Mn2PI (Cm), -3% uniaxial strain along [100] by SevenNet-0 (machine-learned potential) -> strain energy per atom 2.997 meV per atom, applied uniaxial stress (σ > 0 for tension) -1.678 GPa
ordered Mg0.5Zn0.5Al2O4 (Cm, no. 8), -1.5% biaxial strain in the (001) plane by rigid-ion Morse (force field) -> strain energy per atom 2.561 meV per atom, mean in-plane normal stress in the tension-positive convention -2.841 GPa